First-principles data

With HSE06+BSE, we obtain for wurtzite beryllium monosulfide (pressurized to 4 GPa) an E<sub>b</sub> (lowest direct exciton) of 0.424 eV and a refractive index n at 589 nm with electron-hole interaction of 2.498.
Calculations on monoclinic mercuric cyanamide (P2<sub>1</sub>/c) (biaxially strained by +3% in the (010) plane) with HSE06+BSE yield an E<sub>b</sub> (lowest direct exciton) of 0.629 eV and a refractive index n at 589 nm with electron-hole interaction of 2.229.
Calculations on monoclinic AgGeTaO<sub>5</sub> (C2/c) with HSE06+BSE yield an E<sub>b</sub> (lowest direct exciton) of 0.522 eV and a refractive index n at 589 nm with electron-hole interaction of 2.089.
Calculations on YNbO4 (I41/amd) with HSE06+BSE yield an E<sub>b</sub> (lowest direct exciton) of 0.829 eV, an E<sub>X</sub> (lowest bright state) of 5.028 eV and a refractive index n at 589 nm with electron-hole interaction of 2.054.
Calculations on trigonal Cs<sub>3</sub>F<sub>2</sub>Br (P-3m1) (biaxially strained by -3% in the (10-10) plane) with HSE06+BSE yield an E<sub>b</sub> (lowest direct exciton) of 0.802 eV, an E<sub>X</sub> (lowest bright state) of 4.726 eV and a refractive index n at 589 nm with electron-hole interaction of 1.715.
Calculations on MgO (Pm-3n) with G0W0+BSE yield an E<sub>b</sub> (lowest direct exciton) of 0.803 eV, an E<sub>X</sub> (lowest bright state) of 5.117 eV and a refractive index n at 589 nm with electron-hole interaction of 1.610. Experiment gives MgO (Fm-3m) an exciton binding energy of 80 meV. Experiment gives MgO (periclase, Fm-3m) a refractive index of 1.74 (visible light).
With HSE06+BSE, we obtain for Ti2GeO6 (P-31m) an E<sub>b</sub> (lowest direct exciton) of 0.372 eV and a refractive index n at 589 nm with electron-hole interaction of 2.586.
With HSE06+BSE, we obtain for KH2PO3S (Cm) an E<sub>b</sub> (lowest direct exciton) of 1.186 eV, an E<sub>X</sub> (lowest bright state) of 4.821 eV and a refractive index n at 589 nm with electron-hole interaction of 1.770.
With HSE06+BSE, we obtain for cubic BiYF<sub>6</sub> (Fm-3m) an E<sub>b</sub> (lowest direct exciton) of 1.566 eV, an E<sub>X</sub> (lowest bright state) of 5.362 eV and a refractive index n at 589 nm with electron-hole interaction of 1.615.
Calculations on trigonal elemental sulfur (P3<sub>2</sub>21) (uniaxial [0001] strain of +1.5%) with HSE06+BSE yield an E<sub>b</sub> (lowest direct exciton) of 0.791 eV, an E<sub>X</sub> (lowest bright state) of 2.898 eV and a refractive index n at 589 nm with electron-hole interaction of 2.661. As measured, unstrained S (Fddd) has a refractive index of 2.038 (native sulphur).
Calculations on La1 O8 Sc1 Ta2 (C2) (-3% equibiaxial strain in (100)) with G0W0+BSE (remark: doubtful) yield an E<sub>b</sub> (lowest direct exciton) of 0.534 eV, an E<sub>X</sub> (lowest bright state) of 5.565 eV and a refractive index n at 589 nm with electron-hole interaction of 2.196.
Calculations on orthorhombic rubidium iodate (Pmn2<sub>1</sub>) with HSE06+BSE yield an E<sub>b</sub> (lowest direct exciton) of 0.570 eV, an E<sub>X</sub> (lowest bright state) of 3.277 eV and a refractive index n at 589 nm with electron-hole interaction of 2.019.
Calculations on LaFClI (R3m) with HSE06+BSE (remark: doubtful) yield an E<sub>b</sub> (lowest direct exciton) of 0.915 eV, an E<sub>X</sub> (lowest bright state) of 3.309 eV and a refractive index n at 589 nm with electron-hole interaction of 2.095.
With HSE06+BSE, we obtain for hexagonal ScAlCO (P6<sub>3</sub>mc) (ε = +1.6% along [1-100], all other strain components zero) an E<sub>b</sub> (lowest direct exciton) of 0.311 eV and a refractive index n at 589 nm with electron-hole interaction of 3.027.
With HSE06+BSE, we obtain for monoclinic SrCdH<sub>2</sub>O<sub>2</sub>F<sub>2</sub> (Pm) an E<sub>b</sub> (lowest direct exciton) of 1.130 eV, an E<sub>X</sub> (lowest bright state) of 3.825 eV and a refractive index n at 589 nm with electron-hole interaction of 1.670.
Calculations on rhombohedral barium fluosilicate (R-3m) (uniaxial [0001] strain of +2%) with HSE06+BSE yield an E<sub>b</sub> (lowest direct exciton) of 1.628 eV and a refractive index n at 589 nm with electron-hole interaction of 1.513.